We ran DFT-HSE06 on the neutral indium vacancy (V_In) in indium gallium nitride InGa2N3 (#186) (36-atom host supercell) and found that its total spin moment ms of the cell is 3 Bohr magnetons and its maximum site-projected spin moment is 0.529 Bohr magnetons.

We ran DFT (LDA) on the (100) surface of BaFe2S4 (I4/m) (10.9 Å film) (remark: doubtful) and found that its WF is 4.64 eV.

We ran DFT-PBEsol on neutral indium on the lead site (In_Pb) in intermetallic Ta6InPb (#200) (32-atom host supercell) (remark: doubtful) and found that its electronic DOS in a window of about ±0.4 eV centered on the Fermi energy is 1.141 states/eV per atom.

We ran DFT-PBEsol on the (010) surface of hafnium zirconium carbide Hf2ZrC3 (#71) (film 6.9 angstroms in thickness) and found that its ⟨dNN⟩ is 2.267 angstrom, its slab thickness d between the centres of the outermost atoms is 4.617 angstrom and its closest atom–atom distance is 2.223 angstrom.

We ran DFT-PBEsol on neutral lanthanum on the titanium site (La_Ti) in lanthanum titanium germanide LaTiGe2 (#63) (32-atom host supercell) and found that its mean outward relaxation of the nearest neighbours around the defect is 0.135 angstrom and its maximum atomic displacement in the host lattice is 0.245 angstrom.

When substitutional zinc on the magnesium site (Zn_Mg) (10-fold site) in intermetallic Mg4GaBi (#166) (site fraction 1/16) is calculated with DFT-PBEsol, the lattice parameter a is 4.620 angstrom, the unit cell dimension c is 23.83 angstrom, the mean dopant-site bond length (CN = 10) is 3.049 angstrom and the volume change per atom is -1.178 %.

We ran DFT-PBE on the neutral oxygen vacancy (V_O) (site 1 of 4) in Si3CO8 (#5) (relative to the pure elements, supercell of 24 atoms) (remark: doubtful: it includes the strain energy of another functional's geometry) and found that its E_f is 4.75 eV.

We ran DFT-PBEsol on intermetallic FeCoNi (#12) and found that its closest atom–atom distance is 2.440 angstrom.

We ran HSE03 on the (11-20) surface of CdHgSSe (R3m) (6.4 Å film) and found that its theoretical VBM–CBM gap is 1.78 eV.

We ran DFT-PBE on the (10-11) surface of nickel sulfide Ni3S2 (#155) (film 4.1 angstroms in thickness) and found that its electronic DOS in a window of about ±0.2 eV centered on the Fermi energy is 0.787 states/eV per atom.

We ran LDA+SOC on substitutional oxygen on the nitrogen site (O_N) in zirconium nitride Zr2N (#136) (dopant: O, 25%) and found that its electronic DOS in a window of about ±0.4 eV centered on the Fermi energy is 0.518 states/eV per atom.

When the (11-20) surface of Pb2SSe (#166) (film 8.5 angstroms in thickness) is calculated with DFT-PBE, the surface energy is 0.33 J/m².